Q: What does HSE06 with independent particles, at 867 nm give for Cd4BeTe5 [No. 82] (wavelength: 867)?
A: The real part of the refractive index at 867 nm from HSE06 bands (provided the direct gap exceeds the photon energy) is 2.72 and the 867 nm birefringence with the HSE06 hybrid functional (if the photon energy is less than the direct gap) is 0.014.